Computed values

According to MACE-MPA-0 (machine-learned potential), CsRb3Mg4Bi4 (I4mm, tetragonal) has a transverse sound velocity vt of the polycrystalline aggregate of 1.509 km s⁻¹ and a Debye temperature from elastic constants of 148.8 K.
At the HSE12s level, Sc2CoAg (P4/mmm, tetragonal) shows a transverse sound velocity vt of the polycrystalline aggregate of 2.877 km s⁻¹ and a Debye temperature from elastic constants of 358.1 K.
At the PBEsol level, Ge2P3N (P21, monoclinic) shows a transverse sound velocity vt of the polycrystalline aggregate of 3.078 km s⁻¹ and a Debye temperature from elastic constants of 403.6 K.
At the PBEsol level, Ba2CN2I2 (C2/m, monoclinic) shows a transverse sound velocity vt of the polycrystalline aggregate of 1.395 km s⁻¹ and a Debye temperature from elastic constants of 152.9 K.
At the PBEsol level, Hf2GeSiO8 (Cmm2) shows a transverse sound velocity vt of the polycrystalline aggregate of 4.035 km s⁻¹ and a Debye temperature from elastic constants of 611.8 K.
According to r2SCAN, InGa2NAs2 (Cm, monoclinic) has a transverse sound velocity vt of the polycrystalline aggregate of 2.832 km s⁻¹ and a Debye temperature from elastic constants of 346.0 K.
According to PBEsol, CsBr (P63/mmc, hexagonal) (initial symmetry P63/mmc) has a transverse sound velocity vt of the polycrystalline aggregate of 1.171 km s⁻¹ and a Debye temperature from elastic constants of 108.8 K. As measured, CsBr (CsCl structure, Pm-3m) has a transverse speed of sound of 1.393 km/s (polycrystal, derived from elastic constants and density, VRH average). As measured, CsBr (CsCl type, Pm-3m) has a Debye temperature of 130 K (calorimetric).
At the r2SCAN level, Ga4PAs2Sb (Pmm2, orthorhombic) shows a transverse sound velocity vt of the polycrystalline aggregate of 2.967 km s⁻¹ and a Debye temperature from elastic constants of 341.7 K.